a-In–Ga–Zn–O with cation ratio In:Ga:Zn = 3:1:2, O atom (bonded to 3 In and 1 Zn; 2.82 Å from the defect) at interstitial H (charge +1; as a hydroxyl; nearest metals Zn at 2.3 Å, Ga at 2.4 Å, Zn at 2.7 Å, In at 2.8 Å and Ga at 2.9 Å); r²SCAN (remark: such values missed their lab check; a learned potential made the glass); quadrupole coupling C_Q of ¹⁷O 1.35 MHz; field-gradient asymmetry η 0.70
substitutional Al at the Ru site of the Σ5 (310)[001] symmetric tilt grain boundary in CsCl-type RuAl, substituting on the most compressed Ru site, one antisite atom per 0.84 nm²; r²SCAN (remark: not checked against measurements); segregation energy from a substitutional site in bulk RuAl (negative if bound) 0.93 eV
SiFI(ads) → SiF(ads) + I(ads) on Si-terminated RhSi(011) (MnP type, axes b < a < c); harmonic transition-state theory on optB88-vdW//rev-vdW-DF2 (remark: the same calculation in rev-vdW-DF2 missed its lab check on barriers); log10 of the forward rate constant in s⁻¹ (200 °C) 8.9; log10 of the forward rate constant in s⁻¹ (300 °C) 9.6; log10 of the forward rate constant in s⁻¹ (400 °C) 10.1; log10 of the backward rate constant in s⁻¹ (300 °C, per site at unit coverages) 9.9
the gas-phase dissociation WCp → W + Cp; B2GP-PLYP-D3(BJ)//ωB97X-D3(BJ) (remark: not checked against measurements; a ground state's spin is unsure; a structure keeps a stray imaginary mode); bond dissociation energy at 0 K 3.79 eV
bixbyite diindium trioxide (space group Ia-3), V_{In}, charge +1, spin 1, on the In site with 6 O at a mean 2.19 Å, about C1 symmetry, nucleus: O with 1 O at 1.31 Å and 1 In at 2.47 Å, 3.66 Å from the atom with the most spin, mean of 2 alike; HSE (remark: a lower, rearranged state exists; the state is in doubt); isotropic ¹⁷O hyperfine coupling a -24.1 MHz; axial ¹⁷O hyperfine coupling b (A∥ = a + 2b) -42.0 MHz; net spin on the atom (in its Voronoi cell) 0.479 electrons; net s spin on the atom (in its PAW sphere) 0.009 electrons; net p spin on the atom (in its PAW sphere) 0.399 electrons
gas-phase dissociation AsHMe2 → AsMe2 + H; ωB97M-V//ωB97X-D3(BJ) (remark: not checked against measurements); bond dissociation energy at 0 K 3.03 eV
the aqueous reaction H2O + Sc(OH)2(OScF(OH)(H2O))(H2O) → ScF(OH)2(H2O) + Sc(OH)3(H2O), undissociated molecules at 1 mol/L in pure water, no explicit solvent; DLPNO-CCSD(T)/CBS//B3LYP-D4 plus ωB97M-V/SMD solvation (remark: checked against only a few measurements); Gibbs energy of reaction at 25 °C 39.9 kJ/mol
m-Hf0.5Zr0.5O2 (110) slab in vacuum (P21/c, 8 cation layers), 38 Å² in-plane cell with alternate Hf and Zr layers, 1 O replaced by 1 × 2 F at each of the two surfaces; one-shot HSE06 on r²SCAN+rVV10 orbitals and geometries (remark: not checked against measurements; the k-mesh can miss a band edge); ionisation energy (face with the higher vacuum level) 9.07 eV; ionisation energy (face with the lower vacuum level) 9.02 eV; electron affinity (face with the higher vacuum level) 3.52 eV; electron affinity (face with the lower vacuum level) 3.47 eV; calculated band gap (counting any surface states) 5.55 eV
Hf-O hydrolysis step in acidic wet etching of HfO2 (modeled by the Hf(OH)3-OHf(OH)3 cluster) with aqueous H3O⁺, 1 further explicit water, etchant at 1 mol/L, hydrolysis; LC-ωPBE-D3(BJ)/SMD//B3LYP-D4 (remark: this method missed its lab check; includes the metal's uptake of water; the metal may hold too few waters; with so few waters the separated reactants lie too high, so the etchant seems too reactive; forms with a further bridge, which can be much lower, were left out); Gibbs energy of the reactant complex relative to the separated reactants (25 °C) -82.1 kJ/mol; Gibbs energy of the transition state relative to the separated reactants (Hf-O breaks, 25 °C) -25.0 kJ/mol; Gibbs energy of the product complex relative to the separated reactants (25 °C) -30.0 kJ/mol
gas-phase reaction Zr(MeCp)H3 → Zr(MeCp)H2 + H; r²SCAN-D4//PBE0-D3(BJ) (remark: not checked against measurements); bond dissociation enthalpy at 298 K 299.1 kJ/mol
OH-terminated amorphous InGaZnO4 (6.9 OH nm⁻²), surface O atom (bonded to 2 H and In; donating an H bond to Cl, donating an H bond to O; 0.2 Å above the adsorbate-free surface's top heavy atom) beside intact adsorbed BCl3, surface coverage 0.86 nm⁻²; r²SCAN on r²SCAN+rVV10 geometries (remark: one small patch, and a learned potential made the glass; the surface is metastable, as it has a lower form; a bond of the surface opens); Bader charge of O (ground state) -1.35 e; Bader charge of O (with the core hole, counting its charge) -0.86 e
hexagonal tantalum disilicide (TaSi2) (space group P6_222), Co diffusion via vacancies, replacing silicon, with a silicon-site vacancy as its partner; optB86b-vdW on r²SCAN geometries (remark: the same calculation in r2SCAN missed its lab check); activation energy of diffusion at a fixed vacancy concentration 0.95 eV
F-covered TiN(111) with all sites of the next N plane occupied by F, MoF6 adsorbed, lateral cell area: 0.93 nm²; transition-state theory on optB88-vdW//r²SCAN+rVV10 (remark: not checked against measurements; includes a rearrangement of the surface); Arrhenius activation energy of molecular desorption (250 °C) 1.67 eV; log10 of the rate constant of molecular desorption in s⁻¹ (150 °C) -4.0; log10 of the rate constant of molecular desorption in s⁻¹ (250 °C) -0.1; log10 of the rate constant of molecular desorption in s⁻¹ (350 °C) 2.4; log10 of the rate constant of molecular desorption in s⁻¹ (450 °C) 4.3
clean (110)-oriented NiAl surface, N atom (bonded to 2 C and Si, and to Al of the surface) of intact adsorbed SiH3(NMe2), surface coverage 1.08 nm⁻²; r²SCAN+rVV10; bond length N-C 1.48 Å; bond length N-Si 1.83 Å; bond length N-Al (to the surface) 2.13 Å; height above the adsorbate-free surface's top heavy atom 2.3 Å
isolated Mg⁰–I⁰ atom pair, unrestricted formalism, lowest electronic state obtained; scalar-relativistic r²SCAN; net number of unpaired spins (0.5 Å apart) 3; net number of unpaired spins (0.6 Å apart) 1; net number of unpaired spins (0.7 Å apart) 1; net number of unpaired spins (0.8 Å apart) 1; net number of unpaired spins (0.9 Å apart) 1; net number of unpaired spins (1 Å apart) 1
amorphous Si3N4 surface with 4.3 NH2 nm⁻² and 4.3 NH nm⁻², reaction Ru(tmm)(CO)3 → Ru(tmm)(CO)2* + CO (Ru(tmm)(CO)3 = tricarbonyl(trimethylenemethane)ruthenium) at a full inhibitor layer of benzoic acid (bound by PhCOOH + NH2* → C7H5O2* + NH3; 4.3 per nm²), lateral cell area: 1.16 nm²; ωB97M-V//r²SCAN+rVV10 (remark: not checked against measurements; from a constrained structure, not a true saddle; its edge-sharing tetrahedra may be unusually reactive; one patch of a glass that a learned potential made; the slab has a lower form); transition-state energy (relative to the separated reactants) 4.56 eV; activation barrier (from the adsorbed state) 5.13 eV; shift of the transition-state energy by the inhibitor (inhibited less uninhibited surface, each at its best site) 3.71 eV
fluorinated m-HfO2(-111) (18.3 F/nm²) with adsorbed HI, molecular adsorbate, areal density 0.76 nm⁻²; r²SCAN+rVV10 (remark: the surface is metastable, as it has a lower form; a bond of the surface opens); shortest bond from adsorbate I to surface Hf 3.55 Å; largest change in I-H bond length on adsorption 0.007 Å
amorphous WO3 with 4.1 OH per nm² (a model of tungsten's native oxide), tricarbonyl(trimethylenemethane)ruthenium adsorbed, 1.46 nm² cell; r²SCAN+rVV10 (remark: not checked against measurements; one patch of a glass that a learned potential made); molecular adsorption energy (negative if bound) -0.72 eV
reaction Sc(Me-amd)Cp2(g) + 3 Al(C2H5)3(g) → Al3Sc(s) + 12/5 CpH(g) + 9 C2H4(g) + 2 HCN(g) + 29/5 H2(g), Me-amd: N,N'-dimethylacetamidinate; r²SCAN+rVV10//rev-vdW-DF2 (remark: this method missed its lab check, putting depositions too far uphill); electronic reaction energy 16.04 eV; reaction free energy with each gas at 1 bar (200 °C) 4.63 eV; reaction free energy with each gas at 1 bar (300 °C) 2.63 eV; reaction free energy with each gas at 1 bar (400 °C) 0.65 eV
V_O with 2 N substituted for 2 adjacent O near the amorphous SiO2/amorphous InGaZnO4 interface (model 2), 3.2 angstroms inside the InGaZnO4 (amorphous) from interface 1; r²SCAN (remark: one site in one model; shallow levels aren't counted; a nearby site is lower; a lower state of another sort isn't counted; the defect moves or rebonds away from this site; includes a wider rearrangement of the stack); stable charge with the Fermi level at the VBM of amorphous InGaZnO4 4 e; stable charge with the Fermi level at the CBM of amorphous InGaZnO4 0.00 e
the aqueous cleavage of the Ga-N bond of Ga(OH)2(H2O)-NHGa(OH)2(H2O) (a cluster model of GaN) by HO2⁻ (keeping its O-O bond), 3 further explicit waters, etchant at 1 mol/L, a path on which the metal first binds the new group; r²SCAN-D4/SMD//B3LYP-D4 (remark: this method missed its lab check; the metal has fewer neighbors than in many solids, so may react far more easily than its film; the metal may hold too few waters; ωB97M-V's barriers on metals are below measured ones; forms with a further bridge, which can be much lower, were left out); Gibbs energy barrier at 25 °C (largest rise from the reactants or any minimum reached first) 65.9 kJ/mol; log10 of the Eyring rate per bond in s⁻¹ (25 °C, 1 mol/L of etchant) 1.2
Cl⁻ + Be channel in DEA to gaseous BeCl; ωB97M-V//ωB97X-D3(BJ) (remark: not checked against measurements); thermochemical threshold energy at 0 K 0.27 eV
2H-MoTe2 (space group P63/mmc), Hf on Mo's site; HSE; highest stable charge 0.00 e; lowest stable charge -2 e
adsorbate-free Au(111), reaction SiMe3(NMe2) → SiMe3* + NMe2* (dissociative adsorption), 1.16 nm² slab cell; RPBE//r²SCAN+rVV10 (remark: r2SCAN+rVV10 missed its lab check on barriers; a structure isn't fully relaxed); reverse barrier 0.61 eV
gaseous SeCl(NEtMe), name: chloro(ethylmethylamido)selenium; ωB97M-V without VV10//ωB97X-D3(BJ); dipole moment 2.57 D
gaseous RhCl2(NH2)⁻, doublet, anion of: amidodichlororhodium; ωB97X-D3(BJ); zero-point energy 0.748 eV; lowest harmonic wavenumber 108 cm-1; highest harmonic wavenumber 3635 cm-1
O-site vacancy in amorphous quaternary In–Ga–Zn–O, In:Ga:Zn = 1:1:2, sample-averaged, E_F = CBM, ½O2 reference; r²SCAN (remark: a learned potential made the glass; not checked against measurements); formation energy at the most stable site (charge +2) 2.17 eV; formation energy at the most stable site (charge 0) 2.65 eV
(2×2)-O/Ru(0001) (0.25 ML, hcp hollow), Cl atom (bonded to 3 Ru of the surface) of the adsorbed product of the step TiCl4 → TiCl3* + Cl*, surface coverage 0.99 nm⁻²; r²SCAN ΔSCF on r²SCAN+rVV10 geometries (remark: its lab check passed, but had no case like this; the product may have lower forms); core-level Cl 2p3/2 binding energy (from the Fermi level, calibrated to one measured line) 198.58 eV
tetragonal diplatinum silicide (Pt2Si) (space group I4/mmm), 0.2 at% Si above stoichiometry; PBEsol + transition-state theory with r²SCAN vibrations (remark: the same calculation in r2SCAN missed its lab check on diffusion in compounds; a lower path may exist); Arrhenius activation energy at 300 °C of the net-transport (not tracer) diffusivity of Si (along c) 1.17 eV; log10 of the net-transport (not tracer) diffusivity of Si in cm²/s at 100 °C (along c) -21.6; log10 of the net-transport (not tracer) diffusivity of Si in cm²/s at 300 °C (along c) -16.1; log10 of the net-transport (not tracer) diffusivity of Si in cm²/s at 400 °C (along c) -14.6
the reaction Ni(Me-amd)2* → Ni(CH3NC(CH3)NCH2)(Me-amd)* + H* on Ni/Si-terminated NiSi(111), Me-amd: N,N'-dimethylacetamidinate; optB88-vdW//rev-vdW-DF2 (remark: this method puts whole depositions too far uphill); reaction energy (each species adsorbed separately) -1.00 eV
tetragonal hafnium(IV) silicate (HfSiO4) (space group I4_1/amd), V_{Si}, charge -1, spin 1/2, about C1 symmetry, nucleus: Hf with 8 O at 1.97 to 2.40 Å, 3.2 Å from the atom with the most spin; r²SCAN on HSE06 geometries (remark: the isotropic part lacks core polarization); isotropic ¹⁷⁷Hf hyperfine coupling a -6.19 MHz; axial ¹⁷⁷Hf hyperfine coupling b (A∥ = a + 2b) -0.23 MHz
gaseous Zn(SiCl3)Cl; ωB97X-D3(BJ); dipole moment 0.49 D